Task: estimate the DFT (r2SCAN) result for Ru substituting for Ni at the Σ5 (310)[001] symmetric tilt grain boundary in CsCl-type NiAl (substituting for Ni 2.0 Å from the boundary plane, one solute atom per 0.78 nm²) (remark: not checked against measurements).
Answer: E_seg vs. substitutional solute in bulk NiAl (E_seg < 0: segregation favored) 0.02 eV